DFT (PBE) run on ε-Hf3N2, -1% uniaxial strain along [0001] finished: mean transverse normal strain = 0.253 %
DFT (PBEsol) run on tetragonal TiSrO3, -1.5% uniaxial strain along [001] finished: mean transverse normal strain = 0.433 %
DFT (PBEsol) run on ordered Ge1.5Si1.5N4 (space group R-3m, rhombohedral), -1.2% uniaxial strain along [0001] finished: mean transverse normal strain = 0.153 %
DFT (PBEsol) run on NbTaN (space group P3m1, trigonal), +1% uniaxial strain along [0001] finished: mean transverse normal strain = -0.331 %
DFT (PBEsol) run on AlB2-type HfB2 (space group P6/mmm), +3% uniaxial strain along [0001] finished: mean transverse normal strain = -0.534 %
DFT (PBE) run on hexagonal close-packed Lu, -1.5% uniaxial strain along [0001] finished: mean transverse normal strain = 0.261 %
DFT (PBEsol) run on hexagonal LiO (space group P63/mmc), -0.5% uniaxial strain along [11-20] finished: mean transverse normal strain = 0.101 %
DFT (PBE) run on GaInZn3O6 (space group R3m, rhombohedral), +3% uniaxial strain along [0001] finished: mean transverse normal strain = -0.845 %
DFT (r2SCAN) run on Zn2SeTe (space group P3m1), -3.6% uniaxial strain along [0001] finished: mean transverse normal strain = 0.890 %
DFT (PBE) run on C40 VSi2 (space group P6422, hexagonal), -3% uniaxial strain along [11-20] finished: mean transverse normal strain = 0.445 %
DFT (PBE) run on Nb2CN (space group R-3m, rhombohedral), +1.6% uniaxial strain along [0001] finished: mean transverse normal strain = -0.402 %
DFT (PBEsol) run on β-Sn3N4, -4.5% uniaxial strain along [0001] finished: mean transverse normal strain = 1.229 %
DFT (PBEsol) run on ordered Na0.8Li0.2F (space group R-3m, rhombohedral), +0.5% uniaxial strain along [0001] finished: mean transverse normal strain = -0.132 %
DFT (r2SCAN) run on Hf2ZrTiO8 (space group I-42m), -1% uniaxial strain along [110] finished: mean transverse normal strain = 0.546 %
DFT (PBE) run on AgBaAs (space group P63/mmc, hexagonal), -0.75% uniaxial strain along [0001] finished: mean transverse normal strain = 0.131 %
DFT (PBE) run on Al6MoTi (space group P4/mmm, tetragonal), -1% uniaxial strain along [001] finished: mean transverse normal strain = 0.167 %